DFT results

Formula; Space group; System; Functional; IP [eV]
YAgSe2; P-421m; (001) surface, 12.8 Å film; HSEsol; 5.82
GeSiN₂O; Cc; (010) face, 11.3 Å slab; r²SCAN; 6.83